Compound & Space group & System & Method & Remark & Result \\
\hline
HfZrTiSi4SbSe & Pmm2 & - & r²SCAN & - & average volume per atom 18.1 Å3/atom \\
OsRe3ZrY(11-20) surface & No. 160 & - & r²SCAN & - & work function Φ 3.82 eV \\
FeBAs & No. 63 & - & r²SCAN & - & bulk modulus 40 GPa \\
Ni20Ti3B6 & No. 225 & interstitial carbon & r²SCAN & in a cell of 29 atoms & C binding energy (one added atom) -2.08 eV; V(host + one C atom) − V(host) 7.1 Å^3 \\
CuHg2AlTe4 & Pmn21 & - & r²SCAN+rVV10 & - & average volume per atom 30.6 Å3/atom \\
SrBAsO5 (strontium boroarsenate) & No. 144 & - & r²SCAN & - & electronic part of the relative permittivity at the r²SCAN level 2.91 \\
TiCuLaSrO6 & No. 13 & - & r²SCAN & - & crystallographic density Dx 6.13 g cm⁻³; decomposition energy (negative if stable) 15 meV atom⁻¹; cohesion energy 5.98 eV/atom; electronic DOS g(EF) 0.02 per eV per atom \\
La4Si2PO8Cl(1 0 0) surface & No. 11 & - & HSE06, as a correction to r²SCAN & - & HSE06 depth of the valence band maximum below the vacuum level 4.39 eV; HSE06 electron affinity 1.28 eV \\
SnPdPr2O7 & No. 74 & neutral vacancy on the oxygen sublattice & r²SCAN & 4f moments left out & vacancy-induced change in total magnetic moment 0.00 Bohr magnetons \\
In2Sc4N3 & No. 164 & - & r²SCAN & - & crystallographic density Dx 5.46 g cm⁻³; decomposition energy (negative if stable) 61 meV atom⁻¹; cohesion energy 5.47 eV/atom; electronic DOS g(EF) 0.39 per eV per atom \\
ScPt2Al & Fm-3m & - & PBEsol & - & average volume per atom 15.8 Å3/atom \\
TiAs2 (titanium diarsenide) & No. 140 & - & r²SCAN & - & E_f -0.65 eV/atom \\